First-principles data

- Si3H8 adsorbed on silicon-terminated Mo3Si(110) after deposition of 8.9 at./nm² of silicon, surface cell area 1.35 nm²: rev-vdW-DF2 maximum Si-H bond length within the adsorbate 1.50 Å, Si-Si bond length of the adsorbed species 2.35 Å
- Si3H8 adsorbed on Si-terminated TaSi2(10-12) precovered with 15.7 F per nm², 1.53 nm² cell: rev-vdW-DF2 (remark: the surface itself rearranges; the layer rearranges into a lower form than its reference; an adsorbed state may be short-lived; it may split as it lands; the layer has a lower arrangement that the search missed; the search may have missed a lower arrangement of the layer; may include a further rebuilding of the surface) maximum Si-H bond length within the adsorbate 1.55 Å, Si-Si bond length of the adsorbed species 2.35 Å
- Si2H6 adsorbate on a tetragonal WSi2(112) slab with Si termination and a pre-existing Cl adlayer of 8.0 atoms nm⁻², surface cell area 1.24 nm²: rev-vdW-DF2 (remark: the surface itself rearranges; the layer has a lower arrangement that the search missed; may include a further rebuilding of the surface) maximum Si-H bond length within the adsorbate 1.50 Å, Si-Si bond length of the adsorbed species 2.35 Å
- SiH3CH3 adsorbate on the CoSi(100) slab with mixed Co–Si termination and a pre-existing adlayer of 6.8 CH3 units per nm², surface cell area 1.17 nm²: rev-vdW-DF2 maximum Si-H bond length within the adsorbate 1.81 Å